We ran PBE on Ba_{La} in IrLaSi3 (I4mm, #107) (1 out of 5) and found that its DOS near E_F (about ±0.4 eV) is 0.316 states/eV per atom.
When neutral V_{Al} (next to 9 Al and 3 Mo) in Al5Mo (P-1, #2) (36-atom supercell) is calculated with PBEsol, the DOS near E_F (about ±0.4 eV) is 0.215 states/eV per atom.